BaAu2GeSeS3 (space group P1), negative charge carriers (e⁻) by r2SCAN with spin–orbit coupling (remark: The undoped crystal's own electrons and holes change the coefficient by 10 μV/K or more up to 10¹⁸ per cm³ at 900 K, and the second set's often at heavier doping and lower temperature too. Those values hang on the gap, and on giving electrons and holes the same relaxation time. r2SCAN usually makes a gap too narrow. HSE06 gives these bands a gap of 1.44 eV) -> Seebeck coefficient at 600 K (doping 1e+18 per cm³) -503 μV/K, Seebeck coefficient at 600 K (doping 1e+19 per cm³) -311 μV/K, Seebeck coefficient at 600 K (doping 1e+20 per cm³) -148 μV/K, Seebeck coefficient at 600 K (doping 1e+21 per cm³) -58 μV/K
L12 ZrPt3 (space group Pm-3m) by r²SCAN -> phonon energy below which half of the resistivity at 77 K lies 13 meV
Ba2B10O17 (space group P-1), holes in the valence band by HSE06 with spin–orbit coupling (remark: The holes are so heavy that they may hop rather than move in bands, which the calculation assumes) -> Seebeck coefficient at 300 K (doping 1e+18 per cm³) 689 μV/K, Seebeck coefficient at 300 K (doping 1e+19 per cm³) 491 μV/K, Seebeck coefficient at 300 K (doping 1e+20 per cm³) 294 μV/K, Seebeck coefficient at 300 K (doping 1e+21 per cm³) 110 μV/K
nickel(II) titanate (space group R3c) by r2SCAN+U -> rms displacement at 298 K (Ni, c) 0.066 Å, rms displacement at 298 K (Ni, perpendicular to c) 0.065 Å, rms displacement at 298 K (Ti, c) 0.058 Å, rms displacement at 298 K (Ti, perpendicular to c) 0.061 Å, rms displacement at 298 K (O, c) 0.072 Å, rms displacement at 298 K (O, perpendicular to c) 0.070 Å
BaSrZr2O6 (space group Cmmm), holes in the valence band by HSE06 with spin–orbit coupling -> Seebeck coefficient at 300 K (doping 1e+18 per cm³) 650 μV/K, Seebeck coefficient at 300 K (doping 1e+19 per cm³) 453 μV/K, Seebeck coefficient at 300 K (doping 1e+20 per cm³) 269 μV/K, Seebeck coefficient at 300 K (doping 1e+21 per cm³) 131 μV/K
Sr3AgBiO6 (space group R-3c), at 300 K by r²SCAN -> lattice thermal conductivity (a) 1.4 W/(m K), lattice thermal conductivity (b) 1.4 W/(m K), lattice thermal conductivity (c) 2.0 W/(m K)
Cu2Sc2Ge4O13 (space group P2_1/m), at 300 K by r²SCAN -> lattice thermal conductivity (a) 3.1 W/(m K), lattice thermal conductivity (b) 3.1 W/(m K), lattice thermal conductivity (c) 4.6 W/(m K)
Sr4CaS5 (space group I4/mmm) by r2SCAN+rVV10 -> rms displacement along one axis at 298 K (Sr) 0.087 Å, rms displacement along one axis at 298 K (Ca) 0.100 Å, rms displacement along one axis at 298 K (S) 0.091 Å
Ag2ZnSiTe4 (space group I-42m), negative charge carriers (e⁻) by HSE06 with spin–orbit coupling -> Seebeck coefficient at 600 K (doping 1e+18 per cm³) -415 μV/K, Seebeck coefficient at 600 K (doping 1e+19 per cm³) -245 μV/K, Seebeck coefficient at 600 K (doping 1e+20 per cm³) -121 μV/K
LiBaAs (space group P-6m2), at 600 K by r2SCAN+rVV10 -> lattice thermal conductivity 1.8 W/(m K), isotopically pure lattice thermal conductivity 1.8 W/(m K), lattice thermal conductivity in 100 nm grains 1.4 W/(m K), lattice thermal diffusivity 1.2 mm²/s, isochoric heat capacity 1.51 MJ/(m³ K), heat capacity weighted anharmonic linewidth percent of frequency 3.5
BTe (space group R-3m) by r2SCAN and r2SCAN+rVV10 -> electronic permittivity 8.83, ionic permittivity 0.11, refractive index 2.97, birefringence 0.865, reflectance below the gap 0.246, electronic polarisability 7.16 Å³ per formula unit
monoclinic praseodymium niobate, negative charge carriers (e⁻) by r2SCAN with spin–orbit coupling -> highest power factor over relaxation time (300 K) 16 ×10¹⁰ W/(m K² s), highest power factor over relaxation time (600 K) 36 ×10¹⁰ W/(m K² s), highest power factor over relaxation time (900 K) 44 ×10¹⁰ W/(m K² s)
KBa4Bi3O (space group I4/mcm), at 300 K by r2SCAN+rVV10 -> lattice thermal conductivity 1.0 W/(m K), isotopically pure lattice thermal conductivity 1.0 W/(m K), lattice thermal conductivity in 100 nm grains 0.74 W/(m K), lattice thermal diffusivity 0.94 mm²/s, isochoric heat capacity 1.08 MJ/(m³ K), heat capacity weighted anharmonic linewidth percent of frequency 1.7
Rb2Pt3S4 (space group Fmmm), negative charge carriers (e⁻) by r2SCAN with spin–orbit coupling -> Seebeck coefficient at 900 K (doping 1e+18 per cm³) -745 μV/K, Seebeck coefficient at 900 K (doping 1e+19 per cm³) -548 μV/K, Seebeck coefficient at 900 K (doping 1e+20 per cm³) -350 μV/K, Seebeck coefficient at 900 K (doping 1e+21 per cm³) -156 μV/K
MgTiTeO6 (space group P-31c) by r²SCAN -> mean phonon frequency (Mg) 246 cm-1, mean phonon frequency (Ti) 308 cm-1, mean phonon frequency (Te) 248 cm-1, mean phonon frequency (O) 476 cm-1
MgHgS2 (space group Cm) by r²SCAN -> highest polar longitudinal frequency 388 cm-1